DFT results

formula & space group & functional & result \\
\hline
elpasolite YNaCs$_{2}$Cl$_{6}$ & - & r2SCAN+rVV10 & computed smallest direct band-gap energy E$_{g}$,dir 5.59 eV \\
Cr$_{4}$InAgSe$_{8}$ & F-43m & r²SCAN & volume per atom 22.4 Å³ per atom \\
Mn$_{3}$Ba$_{4}$O$_{9}$ & Imm2 & r²SCAN & formation energy -2.61 eV atom⁻¹ \\
Fr$_{2}$LiOsC$_{6}$N$_{6}$ & Fm-3m & r2SCAN+rVV10 & formation energy -0.21 eV atom⁻¹ \\